| Compound | Symmetry | Functional | Average volume per atom [Å3/atom] |
|---|---|---|---|
| HfV2B6 | P6/mmm, No. 191 | MACE-MPA-0 (machine-learned potential) | 8.6 |
| Mo6B2Ge | P312 | r²SCAN | 15.0 |
| CsZn4BiAs2 | P4/mmm | HSE06 | 25.9 |
| ZnLaSn | P4/nmm, No. 129 | r²SCAN | 26.2 |
| Li2LaPd2 | Fmmm, No. 69 | SOGGA | 18.8 |
| CaNi3 | R-3m, No. 166 | PBEsol+U | 16.2 |
| Pb2SeS3 | Fmm2, No. 42 | PBEsol | 23.8 |
| FrAg3S2 | P-3m1, No. 164 | r2SCAN+SOC | 32.4 |